Calculated properties

crystal  space group  case  method  remark  result  lab value
tetragonal Mo$_{5}$Si$_{3}$  -  -  PBEsol  -  length of lattice vector a 9.612 Å; c lattice constant 4.870 Å; ρ 8.326 g cm⁻³; nearest-neighbor distance averaged over all atoms 2.497 Å; smallest first-neighbour distance of molybdenum 2.435 Å; longest Mo–neighbour distance in the first coordination sphere 3.223 Å  a = 9.648, c = 4.91 Å (W5Si3 type), density = 8.1 g/cm³ (tetragonal)
NbRuRhCo  Pmmm, #47  +4.5% (001) biaxial strain  r2SCAN  -  DOS near E$_{F}$ (about ±0.2 eV) 0.946 states/eV per atom; average Fermi velocity 3.731 10⁵ m/s  -
Sn$_{3}$MoSe$_{8}$  P-6m2, #187  -  rVV10  -  ρ 6.027 g cm⁻³; nearest-neighbor distance averaged over all atoms 2.772 Å; length of lattice vector a 3.759 Å; c lattice constant 24.40 Å; average nearest-neighbor distance at the 6-coordinate Sn site 2.807 Å  -
CoNiGe4  R-3m  -  SevenNet-l3i5 (machine-learned potential)  -  lowest optical phonon frequency at Γ (imaginary shown as negative) 50.58 cm-1  -
ferroelectric LiNbO$_{3}$  R3c, #161  -  r²SCAN+D3(BJ)  doubtful  electron effective mass m* 1.13 m_0  -
YTaO$_{4}$  P2$_{1}$, #4  [001], [010] shear strain component = +3.38%  PBE  -  calculated band-gap energy 3.16 eV  unstrained YTaO4 (phase not stated): optical gap = 5.2 eV (luminescence excitation spectrum)
Ba$_{2}$ZrTiO$_{6}$  P4/mmm, #123  +1.5% [001] uniaxial strain  rigid-ion Morse (force field)  doubtful  volume 14.0 Å³ per atom  -
PtPdTe2Se2  Pm  at 0.5 GPa  PBE  -  calculated band-gap energy 0.00 eV  -
Al$_{3}$B$_{2}$P$_{3}$Sb$_{2}$  R3m, #160  under an applied pressure of 4 GPa  PBE  -  length of lattice vector a 3.730 Å; c lattice constant 47.60 Å; ρ 3.813 g cm⁻³; nearest-neighbor distance averaged over all atoms 2.244 Å; first-shell ⟨d⟩ at the Al site 2.380 Å  -
ordered Hf$_{0.5}$Zr$_{0.5}$O$_{2}$  P2$_{1}$, #4  biaxially strained by +1.6% in the (100) plane, cell otherwise fixed  PBE  -  strain energy 8.061 meV atom⁻¹; mean in-plane stress (negative in compression) 6.908 GPa  -
Al$_{2}$AsPO$_{8}$  P222, #16  biaxially strained by -2.4% in the (100) plane, cell otherwise fixed  optB88-vdW  -  calculated minimum direct energy gap 3.739 eV  -
CoZnO2  Cm  -3% biaxial strain in the (001) plane  PBEsol  -  longest O–neighbour distance in the first coordination sphere 1.976 Å; strain component in the direction normal to (001) 4.609 %  -
BiGaS$_{3}$  R3c, #161  -  PBEsol  -  volume 21.9 Å³ per atom  -
HfCoPtSi$_{2}$  Cmme, #67  -  PET-OMat-S (machine-learned potential)  without LO-TO splitting  highest-frequency Γ mode without LO–TO splitting 541 cm-1  -
MgSnN$_{2}$  P3m1, #156  -  PBEsol+D3(BJ)  -  shear modulus (VRH average) 54.07 GPa; E$_{VRH}$ 141.4 GPa; elastic constant C$_{11}$ 208.6 GPa; elastic constant C$_{12}$ 96.84 GPa; elastic constant C$_{13}$ 73.82 GPa; elastic constant C$_{33}$ 196.9 GPa  -
ZnGeS2  P4/nmm  at 2 GPa  r²SCAN+SOC  -  DOS near E$_{F}$ (about ±0.2 eV) 0.227 states/eV per atom  -